formula & space group & case & functional & result \\
\hline
Al2Ga4P3As3 & P1 & -3% uniaxial strain along [010], other dimensions held & r2SCAN & mean distance to the nearest neighbour 2.361 Å; shortest distance from As to its first shell of neighbours 2.390 Å; longest distance from As to its first shell of neighbours 2.437 Å \\
monoclinic PtS4Zr & No. 12 & - & PET-OMAD-S+D3(BJ) (machine-learned potential) & lowest optical phonon at the zone centre (negative if imaginary) -98.29 cm⁻¹ \\